Computed values

At the r2SCAN meta-GGA level, a Ta dopant on an Y site in YRuSn3 [I4mm] (1 out of 5) shows a lattice constant a of 4.717 Å, a c lattice constant of 11.09 Å, a mean dopant–neighbour distance over the 17 closest atoms of 3.744 Å and a change in cell volume per atom of 1.342 %.

According to r2SCAN meta-GGA, a neutral vacancy on the O sublattice (3-fold site) in Rb2Na2ThO4 [C2/m] (27-atom supercell) has a mean outward displacement of first-shell atoms from the defect site of 0.081 Å and a maximum host-atom displacement of 0.132 Å.

At the PET-OMAD-S (machine-learned potential) level, Y2Pt2Bi [P4/mbm] shows a C44 of 44.82 GPa, a ν_VRH of 0.331, an isotropic aggregate VP of 3.616 km s⁻¹, an aggregate shear-wave velocity VS of 1.816 km s⁻¹ and a Debye temperature from elastic constants of 216.3 K.

According to DFT (PBEsol), MgVCo2 [P4/mmm] has a near-Fermi-level density of states (DOS, window half-width ≈ 0.4 eV) of 0.910 states/eV per atom, a DOS spin polarization near EF of 12.00 % and a largest local spin magnetic moment μ_spin of 0.486 μ_B.

At the r2SCAN meta-GGA level, the (0001) facet of Mn (elemental manganese) [P63/mmc] (9.9 Å thin film) shows an E_surf of 2.9 J/m2.

According to DFT-LDA, Na substituting for Cd in CdAl2SnO6 [R3] (1 in 7) has a calculated largest gap near EF of 2.272 eV and a calculated ε(lowest unoccupied) − ε(highest occupied) of 0.000 eV.

According to r2SCAN meta-GGA, Se substituting for O (site 1 of 2) in Nb4O5 [P42/nmc] (1 in 20) has a lattice constant a of 6.763 Å, a c lattice constant of 4.829 Å, a mean dopant–neighbour distance over the 4 closest atoms of 2.436 Å and a change in cell volume per atom of 3.493 %.

At the r2SCAN meta-GGA level, a Ru dopant on a Cd site in cubic cadmium(II) selenide [F-43m] (1 out of 16) shows a ΔE_sub of 3.3 eV.

At the SG4 level, the (11-20) surface of Mg2HgZnTe4 [P3m1] (4.5 Å film) shows a calculated Eg (direct) of 2.422 eV.

At the HSE06 hybrid DFT level, the (0 0 1) facet of TiGa2 [I41/amd] (18.1 Å thin film) shows a calculated bandgap energy of 0.0 eV.

At the r2SCAN meta-GGA level, the (1 1 0) facet of half-Heusler MgCuSb (8.7 Å thin film) shows an E_surf of 0.8 J/m2.

According to MACE-MPA-0 (machine-learned potential), the (1 0 0) facet of PtZn3 [Pmmn] (6.5 Å thin film) has an E_surf of 0.9 J/m2.

At the HSE06 hybrid DFT level, a P dopant on a Te site in TiTe (titanium(II) telluride) [Pnma] (1 out of 16) shows a near-Fermi-level density of states (DOS, window half-width ≈ 0.4 eV) of 0.456 states/eV per atom.

At the r2SCAN meta-GGA level, neutral interstitial Sn in Sr2Au3Sn4Ge [P-4m2] (30-atom supercell) (remark: doubtful) shows a near-Fermi-level density of states (DOS, window half-width ≈ 0.4 eV) of 0.350 states/eV per atom.

According to r2SCAN meta-GGA, TiNbAl4 [Pm] has a near-Fermi-level density of states (DOS, window half-width ≈ 0.4 eV) of 0.402 states/eV per atom.

According to r2SCAN+D3(BJ), S substituting for I (site 1 of 2) in NbBr2I2 [Immm] (1 in 16) has a calculated largest gap near EF of 0.761 eV and a calculated ε(lowest unoccupied) − ε(highest occupied) of 0.761 eV.

At the r2SCAN meta-GGA level, the (1 1 0) facet of MgLa2O4 [Cmce] (5.0 Å thin film) shows an ionization energy of 4.5 eV.

According to HSE06 hybrid DFT, a neutral In vacancy in Au3In4 [I-43d] (28-atom cell) (remark: doubtful) has a near-Fermi-level density of states (DOS, window half-width ≈ 0.4 eV) of 0.272 states/eV per atom.

According to r2SCAN meta-GGA, a (100) film of HfPd2Au6 (about 12 Å thick (on the ordered crystal's own axes), with Hg for the outermost Au) (remark: doubtful) has a work function Φ of 4.3 eV.

According to r2SCAN meta-GGA, the (1 0 0) facet of BaPtIn3 [I4mm] (7.1 Å thin film) (remark: doubtful) has a near-Fermi-level density of states (DOS, window half-width ≈ 0.2 eV) of 0.581 states/eV per atom.

At the r2SCAN meta-GGA level, the (1 0 0) facet of RhCuSe4 [P2/m] (14.4 Å thin film) shows an E_surf of 0.5 J/m2.

At the PET-MAD-S 1.6 (machine-learned potential) level, Mg3BePo4 [P-43m] shows an aggregate shear-wave velocity VS of 1.624 km s⁻¹ and a Debye temperature from elastic constants of 167.6 K.

At the r2SCAN meta-GGA level, Sc2S [P4/nmm] shows a lattice constant a of 3.662 Å, a c lattice constant of 9.176 Å, a ρ_calc of 3.292 g/cm3, an average nearest-neighbor distance of 2.546 Å and a minimum atomic pair distance r_min of 2.535 Å.

According to PET-OMAD-S (machine-learned potential), Al2WO6 [P-31m] has a mean atomic volume of 9 Å³ per atom.